DFT results

| Compound | System | Functional | Remark | Gibbs free energy increase at 25 °C between the two points that define the ωB97M-V barrier [kJ/mol] |
|---|---|---|---|---|
| aqueous Si–N bond cleavage in Si(NH2)3-N(SiH3)2 (Si3N4 cluster model) by H2O with the assistance of H2SO4 | with 3 extra water molecules treated explicitly, 1 mol L⁻¹ preassembled etchant, via an associative pathway | B3LYP-D4/C-PCM | this method missed its lab check; probably overstates the barrier, as another protonated group would leave first; ωB97M-V's Si-N barriers are far below those from measured etch rates | 68.9 |